Simulation summary

According to harmonic transition-state theory on rev-vdW-DF2, the dissociation step *CH2CCHC → *CH2C + *CHC on N/Ir(111) with 3.9 N atoms per nm² already on the surface (periodic surface cell of 1.03 square nanometres) (remark: this method missed its lab check on clean surfaces' barriers) has a log10 k_fwd (s⁻¹) at 200 °C of -1.0, a log10 k_fwd (s⁻¹) at 300 °C of 1.6, a log10 k_fwd (s⁻¹) at 400 °C of 3.4 and a log10 of the site-normalized backward rate constant in s⁻¹ at unit coverages, 300 °C of 4.1.